Computed values

We ran rMS-RPBEl on CeGa (Cmcm) (+2% biaxial strain in the (001) plane, other dimensions held) and found that its net spin moment is 0.6 Bohr magnetons per atom. We ran LDA on orthorhombic Ti2VMoTe8 (Pmm2) and found that its net spin moment is 0.0 Bohr magnetons per atom. We ran HSE12s on tetragonal Mn4Pd3Ni (I4/mmm) and found that its net spin moment is 2.4 Bohr magnetons per atom. When tetragonal Sb2CrO2S3 (I4/mmm) (FM ordering) is calculated with HISS, the net spin moment is 0.3 Bohr magnetons per atom. When hexagonal Eu4PdCuZn2 (P-6m2) is calculated with r2SCAN+D3(BJ), the net spin moment is 3.8 Bohr magnetons per atom. When triclinic K2Cr2B2O7 (P1) is calculated with PBE+U, the net spin moment is 0.5 Bohr magnetons per atom. We ran WC on tetragonal VNbTaO6 (P42nm) (remark: not the ground state) and found that its net spin moment is 0.3 Bohr magnetons per atom. We ran LDA on cubic NiAl2 (Fm-3m) (lattice parameters set to NiSi2 values) and found that its net spin moment is 0.0 Bohr magnetons per atom. When monoclinic BaFe2P4O14 (C2/c) is calculated with HLE17 (remark: not the ground state), the net spin moment is 0.5 Bohr magnetons per atom. We ran PBEsol on orthorhombic AsNiO3 (Pnma) (remark: not the ground state) and found that its net spin moment is 0.2 Bohr magnetons per atom. We ran B3PW91 on monoclinic C2H8CoN2O4Te2 (P21/c) (8 GPa) and found that its net spin moment is 0.2 Bohr magnetons per atom. We ran PBEsol on tetragonal Co4Ga (I4/m) ((001) in-plane biaxial strain of -3.6%) and found that its net spin moment is 1.0 Bohr magnetons per atom. When tetragonal Ag2Cu2O3 (I41/amd) (9 GPa) is calculated with PBEsol (remark: doubtful), the net spin moment is 0.1 Bohr magnetons per atom. When tetragonal ScTi2Cr3 (P4/mmm) is calculated with PBEsol+SOC (remark: not the ground state), the net spin moment is 0.8 Bohr magnetons per atom. When hexagonal V2CrB6 (P6/mmm) is calculated with r2SCAN+SOC, the net spin moment is 0.1 Bohr magnetons per atom. When RhSeSO8 (Cm) (at 2 GPa) is calculated with LDA, the net spin moment is 0.1 Bohr magnetons per atom. We ran PBEsol on monoclinic Ca2LuRuO6 (C2/m) and found that its net spin moment is 0.3 Bohr magnetons per atom. When tetragonal MnPd3Ni4 (I4/mmm) is calculated with r²SCAN, the net spin moment is 1.0 Bohr magnetons per atom. We ran PBEsol on tetragonal RuCo4 (I4/m) and found that its net spin moment is 0.7 Bohr magnetons per atom. We ran r²SCAN on tetragonal BaCr2O4 (I41/amd) (lattice parameters set to BaMo2O4 values) and found that its net spin moment is 0.0 Bohr magnetons per atom. We ran AM05 on tetragonal Pt2NiZn (I4/mmm) (alternating spin-up and spin-down (110) planes) and found that its net spin moment is 0.0 Bohr magnetons per atom. When hexagonal Co10CuPd (P-6m2) is calculated with TM, the net spin moment is 1.4 Bohr magnetons per atom. We ran PBEsol on orthorhombic Hf2TiFe4Ge4 (Immm) and found that its net spin moment is 0.4 Bohr magnetons per atom. We ran PBEsol+SOC on tetragonal CsRbIrCl4Br2 (I-4m2) and found that its net spin moment is 0.0 Bohr magnetons per atom.